Q: What does DFT (PBEsol) give for InSrNaF6 in P312 (P = 7.5 GPa)?
A: The calculated energy band gap is 5.75 eV.

Q: What does r²SCAN+D3(BJ)-ATM give for Ba3B2Hf3O12 in P-62m?
A: The formation energy per atom is -3.45 eV per atom.

Q: What does EAM (force field) give for TaPtCuAl in F-43m?
A: The elastic constant C11 is 99.01 GPa, the elastic constant C12 is 124.6 GPa and the elastic constant C44 is 46.18 GPa.

Q: What does HSE06 hybrid DFT give for rock-salt TiN ((111) biaxial strain, ε = +1.2%)?
A: The N(E) within ~0.2 eV of EF is 0.328 states/eV per atom, the ⟨vF⟩ is 9.035 10⁵ m/s, the E_strain is 5.331 meV per atom and the average in-plane stress (tensile positive) is 7.360 GPa.

Q: What does PET-OMat-S+D3(BJ) (machine-learned potential) give for InHg2AgSe3S in Cm?
A: The Hill-averaged shear modulus GH is 13.01 GPa, the Young's modulus E in the Hill approximation is 35.70 GPa, the polycrystalline Poisson's ratio ν (Hill average) is 0.372, the polycrystalline P-wave velocity is 3.087 km s⁻¹, the transverse wave speed cT in a polycrystalline solid is 1.393 km s⁻¹ and the elastic Debye temperature θD is 154.7 K.

Task: estimate the HSE12 result for TiHfTe4 in Imm2 (remark: doubtful: the cell's symmetry or starting geometry may have kept it from a lower structure).
Answer: calculated energy band gap 0.00 eV

Q: What does HSE06 hybrid DFT give for Au3Rb2KCs3I3 in Cm?
A: The calculated energy band gap is 3.63 eV.

Q: What does rVV10 give for TiCl3 in R-3 (P = 3 GPa)?
A: The magnetic moment per atom is 0.25 μB per atom.

Task: estimate the PET-OMAD-S (machine-learned potential) result for NiSi in P2_13 (cell parameters taken from NiGe).
Answer: lowest optical phonon frequency at Γ (imaginary shown as negative) 88.36 cm-1

Q: What does HSE06 hybrid DFT give for CsCaI3 in Cmcm (remark: without LO-TO splitting)?
A: The highest-frequency Γ mode without LO–TO splitting is 182 cm-1.

Task: estimate the RPA@r²SCAN result for ZrSeH2 in R3m.
Answer: formation energy per atom -0.87 eV per atom

Q: What does r²SCAN+D3(BJ) give for HfZnN2 in I-42d ((001) biaxial strain, ε = +1.6%)?
A: The E_strain is 3.103 meV per atom and the average in-plane stress (tensile positive) is 2.290 GPa.